With HSE06, we obtain for a Zr atom (bonded to 7 O at 2.09 to 2.32 Å; 3.8 Å from the defect's centre; 3.6 Å into the orthorhombic Hf0.5Zr0.5O2 from the interface) at interstitial H (charge +1; 2.2 Å into the orthorhombic Hf0.5Zr0.5O2 from the interface) in a stack of o-Hf$_{0.5}$Zr$_{0.5}$O$_{2}$(100) on a-SiO$_{2}$ (remark: one small model of the interface; the alloy is an ordered stand-in) an intrinsic-atomic-orbital (IAO) charge of Zr (ground state) of 1.64 e.

Calculations on a Zr atom (bonded to 7 O at 2.04 to 2.29 Å; 6.4 Å into the orthorhombic Hf0.5Zr0.5O2 from the interface) in a stack of o-Hf$_{0.5}$Zr$_{0.5}$O$_{2}$(100) on a-Al$_{2}$O$_{3}$ with HSE06 (remark: one small model of the interface; the alloy is an ordered stand-in) yield an intrinsic-atomic-orbital (IAO) charge of Zr (ground state) of 1.61 e.

With HSE06, we obtain for a Zr atom (bonded to 6 O at 1.98 to 2.39 Å; 3.7 Å into the amorphous Hf0.5Zr0.5O2 from the SiO2/Hf0.5Zr0.5O2 interface nearest the channel's lower face) in a stack of Hf$_{0.5}$Zr$_{0.5}$O$_{2}$ on Si(001) with an interfacial SiO$_{2}$ layer (remark: one small model of the interface) an intrinsic-atomic-orbital (IAO) charge of Zr (ground state) of 1.62 e.

With HSE06, we obtain for a Zr atom (bonded to 7 O at 2.01 to 2.40 Å; 3.0 Å into the amorphous ZrO2 from the interface) in a stack of amorphous ZrO$_{2}$ film on amorphous SiO$_{2}$ (remark: one small model of the interface) an intrinsic-atomic-orbital (IAO) charge of Zr (ground state) of 1.54 e.